| crystal | space group | method | result |
|---|---|---|---|
| Sc2MoO6 | No. 121 | HSE06 | calculated density 4.304 g/cc; mean distance to the closest neighbouring atom 1.920 Å; lattice constant a 3.866 Å; length of lattice vector c 14.55 Å; mean distance d_avg of the 6 nearest atoms from the Sc site 2.134 Å |
| NbHfS4 | No. 187 | r²SCAN+D3(BJ) | calculated density 5.302 g/cc; mean distance to the closest neighbouring atom 2.514 Å; lattice constant a 3.429 Å; length of lattice vector c 12.30 Å; mean distance d_avg of the 6 nearest atoms from the Nb site 2.498 Å |
| Ni5Al4Si | No. 123 | PBEsol | calculated density 6.175 g/cc; mean distance to the closest neighbouring atom 2.443 Å; lattice constant a 2.851 Å; length of lattice vector c 14.20 Å; average distance from the Ni site to the atoms in its nearest-neighbour shell 2.548 Å |
| HfTa3C4 | No. 221 | r2SCAN | calculated density 14.03 g/cc; mean distance to the closest neighbouring atom 2.250 Å; lattice constant a 4.499 Å; mean distance d_avg of the 6 nearest atoms from the Ta site 2.250 Å |
| LuFCl2 | No. 15 | PBEsol | calculated density 5.763 g/cc; mean distance to the closest neighbouring atom 2.418 Å; lattice constant a 8.635 Å; unit cell dimension b 5.672 Å; length of lattice vector c 6.609 Å; conventional-cell β 109.4 deg |
| Cd2HgZn3O6 | No. 156 | r2SCAN | calculated density 7.082 g/cc; mean distance to the closest neighbouring atom 2.027 Å; lattice constant a 3.354 Å; length of lattice vector c 17.27 Å; mean distance d_avg of the 4 nearest atoms from the Cd site 2.167 Å |
| Cu2ZnSnS2Te2 | Fmm2 | r2SCAN | calculated density 5.451 g/cc; mean distance to the closest neighbouring atom 2.417 Å; lattice constant a 8.078 Å; unit cell dimension b 8.231 Å; length of lattice vector c 11.56 Å; average distance from Te to its 4 nearest neighbors 2.630 Å |
| Ba2Ag | I4/mcm | r2SCAN | calculated density 4.826 g/cc; mean distance to the closest neighbouring atom 3.561 Å; lattice constant a 8.204 Å; length of lattice vector c 7.822 Å; mean distance d_avg of the 4 nearest atoms from the Ba site 3.561 Å |